ωB97M-V//PBE0-D3(BJ) gives the gas-phase reaction ZrCp(NMe2)3 + HF → ZrCpF(NMe2)2 + HNMe2 (remark: not checked against measurements; the reactants first form a complex; the barrier from the reactants' complex may be much higher) an enthalpy of activation, ΔH‡, at T = 298 K for a single step, with separated reactants as the zero of enthalpy of -54.7 kJ/mol, a Δ‡G (one step, 298 K, 1 bar, from separated reactants) of -6 kJ/mol, a Δ‡G (one step, 500 K, 1 bar, from separated reactants) of 27 kJ/mol and a Δ‡G (one step, 700 K, 1 bar, from separated reactants) of 60 kJ/mol. r2SCAN predicts that an O atom (bonded to 3 Ga; 2.57 Å from the defect) at an O vacancy holding one H (charge -1; as H on metal; the missing O was bonded to 3 Ga; nearest metals Ga at 1.6 Å, Ga at 1.9 Å, Ga at 2.4 Å, Ga at 3.2 Å and Ga at 3.5 Å) in Ga2O3 (amorphous) (remark: such values missed their lab check; a learned potential made the glass; metals trap two of the electrons, and in HSE06 such forms are almost never as stable as charge +1) has a NQCC C_Q for ¹⁷O of 4.71 MHz and an EFG tensor asymmetry of 0.68.